crystal	symmetry	case	functional	direction-averaged surface stress (tensile positive) [N/m]
(001) tetragonal BaAl2Si2 surface	I4/mmm	half a plane of Ba termination above Si	DFT (r2SCAN)	0.3